Simulation summary

W4Mo3 (space group R-3m), -2.4% biaxial strain in the (0001) plane | r2SCAN meta-GGA | theoretical band gap 0.0 eV
In4NP3 (space group No. 156) | AM05 | theoretical band gap 0.0 eV
AuS (space group P21/c) | AM05 (remark: doubtful: it relaxed to a cell whose proportions differ from the given one's by over 8%) | theoretical band gap 0.0 eV
KRb5Ag2Br4 (space group No. 12), -2.25% uniaxial strain along [100], other dimensions held | HSE06 hybrid DFT | theoretical band gap 2.3 eV
CrPt4Ni3 (space group No. 139), -3.6% uniaxial strain along [001], other dimensions held | HSE06 hybrid DFT | theoretical band gap 0.0 eV
C8H8BrNO2 (space group No. 4), at 1 GPa | HSE06+D3(BJ) | theoretical band gap 3.3 eV
ZrRuCoAl (space group F-43m), on the lattice of ZrRuCoGa | HSEsol (remark: doubtful) | theoretical band gap 0.6 eV
BaFe4O7 (space group No. 176) | r2SCAN meta-GGA (remark: not the ground state) | theoretical band gap 0.5 eV
HfTiGe2O8 (space group No. 44), -0.75% biaxial strain in the (001) plane | HSE12s | theoretical band gap 3.9 eV
cubic CsPbBr3 (space group No. 221), -0.5% uniaxial strain along [110] | SCAN | theoretical band gap 1.9 eV
Hf2NbAl (space group No. 63) | HSE06 hybrid DFT | theoretical band gap 0.0 eV
La2Si2O7 (space group Fd-3m) | B3LYP | theoretical band gap 6.1 eV
nitronium nitrate (N2O5) (space group No. 194) | HSE06+D3 | theoretical band gap 2.9 eV
PbSn2Te3 (space group No. 164) | DFT (PBEsol) (remark: doubtful: the gap is so narrow that the bands may be crossed or inverted) | theoretical band gap 0.1 eV
BaYLiSSe2 (space group No. 63), on the lattice of BaScLiSSe2 | HSE06 hybrid DFT | theoretical band gap 2.2 eV
HCl (space group Pm-3m), at 1.5 GPa | HSE06 hybrid DFT | theoretical band gap 0.0 eV